Calculated properties

PET-OMat-S (machine-learned potential) run on Ba2TiSnO6 (Fm-3m) (remark: without LO-TO splitting) finished: ω_max(Γ) = 710 cm⁻¹
PBEsol run on GeSSe, sheet, -1.5% biaxial strain in its plane (remark: doubtful: the k-mesh, or the interpolation on it, may be too coarse; without LO-TO splitting) finished: ω_max(Γ) = 365 cm⁻¹
GFN1-xTB (tight binding) run on Al₂Ga₃InP₆ (Cm, no. 8) (remark: without LO-TO splitting) finished: ω_max(Γ) = 396 cm⁻¹
PET-MAD-S 1.6 (machine-learned potential) run on Ga₂LiPd (Fm3̄m, no. 225), +2.4% biaxial strain in the (001) plane (remark: without LO-TO splitting) finished: ω_max(Γ) = 366 cm⁻¹